Simulation summary

* Zr4PtCu (Cmmm): PBEsol density of states within about 0.2 eV of the Fermi energy 0.733 states/eV per atom, shear modulus (VRH average) 45.00 GPa, VRH Young's modulus 121.5 GPa, ν (Hill average) 0.350, speed of sound (longitudinal, polycrystalline) 4.649 km s⁻¹, polycrystalline transverse sound velocity 2.234 km s⁻¹